Computed values

PBEsol gives YCo3 (space group R-3m) (-0.8% biaxial strain in the (0001) plane) a strain normal to the (0001) plane of 0.740 %.

PBE predicts that Co7Fe2Ni (space group P3m1) (ε_biax = +4.5% in the (0001) plane) has a strain normal to the (0001) plane of -3.003 %.

PBE+D3(BJ) gives Sb2Te3 (space group R-3m) (+0.5% biaxial strain in the (0001) plane) a strain normal to the (0001) plane of -0.496 %.

PBEsol predicts that AlAsIn2Sb2 (space group P3m1) (ε_biax = +2.4% in the (0001) plane) has a strain normal to the (0001) plane of -1.394 %.

PBEsol predicts that GdAgGe (space group P-62m) (+0.8% biaxial strain in the (0001) plane) has a strain normal to the (0001) plane of -0.737 %.

PBEsol gives 4H-SZn (ε_biax = +1.5% in the (0001) plane) a strain normal to the (0001) plane of -0.956 %.

PBEsol predicts that Mg2Zn2SSe3 (space group P3m1) (+0.5% biaxial strain in the (0001) plane) has a strain normal to the (0001) plane of -0.389 %.

PBE+D3(BJ) predicts that ordered GaSe0.5S0.5 (space group P3m1) (ε_biax = -4.5% in the (0001) plane) has a strain normal to the (0001) plane of 2.291 %.

r2SCAN+D3(BJ) predicts that NbW3S2Se6 (space group P3m1) (+2.4% biaxial strain in the (0001) plane) has a strain normal to the (0001) plane of -0.866 %.

PBE+D3(BJ) gives Bi2Te3 (space group R-3m) (ε_biax = +2% in the (0001) plane) a strain normal to the (0001) plane of -2.178 %.

PBE gives CrSi2 (space group P6422) (-2.25% biaxial strain in the (0001) plane) a strain normal to the (0001) plane of 1.235 %.

PBEsol predicts that CrGe3La (space group P63/mmc) (ε_biax = -2% in the (0001) plane) has a strain normal to the (0001) plane of 1.099 %.

PBEsol predicts that AlB2-type ErSi2 (ε_biax = -2% in the (0001) plane) has a strain normal to the (0001) plane of 2.369 %.

PBEsol gives Rh5PtB6 (space group R32) (-0.5% biaxial strain in the (0001) plane) a strain normal to the (0001) plane of 0.792 %.

rev-vdW-DF2 predicts that Ge2SbScTe5 (space group P3m1) (ε_biax = -1.5% in the (0001) plane) has a strain normal to the (0001) plane of 1.209 %.

PBE predicts that ordered W0.125Mo0.875N (space group P3m1) (ε_biax = -3% in the (0001) plane) has a strain normal to the (0001) plane of 1.946 %.

r2SCAN predicts that C4HfMoSi2 (space group P3m1) (ε_biax = -1% in the (0001) plane) has a strain normal to the (0001) plane of 0.549 %.

PBE+D3(BJ) gives S4TaW (space group P-3m1) (ε_biax = +1.2% in the (0001) plane) a strain normal to the (0001) plane of -0.304 %.

r2SCAN gives InAlPSb (space group R3m) (+2% biaxial strain in the (0001) plane) a strain normal to the (0001) plane of -1.012 %.

PBE gives AlInO4Zn (space group R3m) (ε_biax = +1% in the (0001) plane) a strain normal to the (0001) plane of -0.872 %.

r2SCAN+D3(BJ) gives ordered GaSe0.625S0.375 (space group P3m1) (ε_biax = +1% in the (0001) plane) a strain normal to the (0001) plane of -0.535 %.

PBE gives PbS2Ta (space group P63/mmc) (ε_biax = -1.6% in the (0001) plane) a strain normal to the (0001) plane of 0.534 %.

PBE gives AsO6PbSb (space group P312) (ε_biax = +1% in the (0001) plane) a strain normal to the (0001) plane of -0.919 %.

PBEsol gives Al3As2Ga3N3P (space group P31m) (ε_biax = -1.2% in the (0001) plane) a strain normal to the (0001) plane of 0.609 %.

PBE predicts that C2SiTa (space group P3m1) (ε_biax = +4.5% in the (0001) plane) has a strain normal to the (0001) plane of -2.787 %.

PBE predicts that As2GaIn2Sb (space group P-3m1) (ε_biax = -0.8% in the (0001) plane) has a strain normal to the (0001) plane of 0.968 %.

PBE+D3(BJ) gives ordered AlSe0.75S0.25 (space group P3m1) (ε_biax = -1% in the (0001) plane) a strain normal to the (0001) plane of 0.540 %.

PBEsol gives Br3CsV (space group P63/mmc) (ε_biax = +3% in the (0001) plane) a strain normal to the (0001) plane of -0.792 %.

r2SCAN predicts that AlBi2FeO6 (space group R3) (ε_biax = +3% in the (0001) plane) (remark: not the ground state) has a strain normal to the (0001) plane of -1.181 %.

PBE+D3(BJ) gives ordered Ga0.625Al0.375Se0.75S0.25 (space group P3m1) (ε_biax = -1% in the (0001) plane) a strain normal to the (0001) plane of 0.552 %.

r2SCAN predicts that Cd5Te6Zn (space group P31m) (ε_biax = -1% in the (0001) plane) has a strain normal to the (0001) plane of 0.772 %.

PBEsol gives Ag2InSn (space group P3m1) (ε_biax = +0.8% in the (0001) plane) a strain normal to the (0001) plane of -0.723 %.